[ωB97X-D3(BJ)] gaseous GeMe3(OSiMe3), name: trimethyl(trimethylsiloxy)germane: Ge partial atomic charge (Hirshfeld) = 0.48 e, stockholder (Hirshfeld) charge on each methyl ligand = -0.08 e, Hirshfeld charge on the trimethylsiloxo ligand = -0.25 e